Calculated properties

monoclinic Al2Ga3AsN2P2 (space group Cm) by HSE06 (remark: doubtful: the gap is so narrow that the bands may be inverted) => mean electron effective mass 0.16 m_e
monoclinic BiScSe3 (space group P2_1/m) by GLLB-SC => mean electron effective mass 0.87 m_e